Computed values

[rVV10] MnPd2O6 (P-31m) (remark: without LO-TO splitting): maximum zone-center phonon frequency (no LO-TO splitting) = 549 cm⁻¹
[PET-OMat-S+D3(BJ) (machine-learned potential)] HfS2Br2 (C2/m) (remark: without LO-TO splitting): maximum zone-center phonon frequency (no LO-TO splitting) = 531 cm⁻¹
[DFT (PBEsol)] GaTaO4 (C2/m) (remark: without LO-TO splitting): maximum zone-center phonon frequency (no LO-TO splitting) = 928 cm⁻¹
[rVV10] Hf3TiS5Se3 (Cm) (remark: without LO-TO splitting): maximum zone-center phonon frequency (no LO-TO splitting) = 314 cm⁻¹
[DFT (LDA)] ZrSnS4 (C2/c) (remark: without LO-TO splitting): maximum zone-center phonon frequency (no LO-TO splitting) = 335 cm⁻¹
[DFT (PBEsol)] In2GeTe6 (C2/c) (remark: without LO-TO splitting): maximum zone-center phonon frequency (no LO-TO splitting) = 232 cm⁻¹
[DFT (PBEsol)] Zr4CuC2N (R-3m) (remark: without LO-TO splitting): maximum zone-center phonon frequency (no LO-TO splitting) = 576 cm⁻¹
[DFT (PBEsol)] Ba3CuIn (C2/m) (remark: without LO-TO splitting): maximum zone-center phonon frequency (no LO-TO splitting) = 193 cm⁻¹
[DFT (PBEsol)] Ni5O8 (C2/m) (remark: not the ground state; doubtful; without LO-TO splitting): maximum zone-center phonon frequency (no LO-TO splitting) = 646 cm⁻¹
[MACE-MPA-0 (machine-learned potential)] YPt2Ge (Pnma) (remark: without LO-TO splitting): maximum zone-center phonon frequency (no LO-TO splitting) = 228 cm⁻¹
[PET-OMat-S (machine-learned potential)] ZrNiZn3 (P21/m) (remark: without LO-TO splitting): maximum zone-center phonon frequency (no LO-TO splitting) = 244 cm⁻¹
[PET-OMAD-S (machine-learned potential)] Ti4IrRh (P4/mmm) (remark: without LO-TO splitting): maximum zone-center phonon frequency (no LO-TO splitting) = 335 cm⁻¹